DFT results

- ordered Zr0.5Ti0.5S1.5Se0.5 (space group P3m1), Sb-for-Zr substitution, 1 in 4: LDA (remark: doubtful: it includes the strain energy of another functional's geometry) substitutional energy 4.8 eV
- ordered In0.5Ga0.5AlO3 (space group R3), Si-for-Ga substitution, 1 in 4: GGA-PBE unit cell dimension a 5.061 Å, c 13.60 Å, average bond length at the dopant site (6 nearest neighbors) 1.834 Å, volumetric strain based on volume per atom -0.192 %